Simulation summary

[DFT-PBE] In2O3 (Pbcn) (remark: doubtful: it includes the strain energy of another functional's geometry): E_form = -1.53 eV atom⁻¹; vs experiment: In2O3 (C-M2O3 type, Ia-3): formation enthalpy -926 kJ/mol, or -1.92 eV/atom (298 K)
[DFT-PBE] VTi2NiSi4 (Pm, #6): E_form = -0.46 eV atom⁻¹
[PET-OMat-S (machine-learned potential)] CdSnPSb (R3m, #160): E_form = -0.04 eV atom⁻¹
[vdW-DF-C09] Sr2ZrPbO6 (P4/m, #83) (remark: doubtful: it includes the strain energy of another functional's geometry): E_form = -2.75 eV atom⁻¹
[DFT-PBEsol] La3Ir2 (R-3): E_form = -0.62 eV atom⁻¹
[DFT (r2SCAN)] Cs2LiSbI6 (Fm-3m, #225): E_form = -1.30 eV atom⁻¹
[DFT-PBE] PbZnTe2 (P-4m2, #115): E_form = -0.28 eV atom⁻¹
[MACE-MPA-0 (machine-learned potential)] TiSi2O6 (C2/c, #15): E_form = -3.01 eV atom⁻¹